Q: What does DFT-HSE06 give for the (001) surface of CdZrF6 (space group Fm-3m) (8.4 Å film)?
A: The E_vac − E_VBM is 11.5 eV.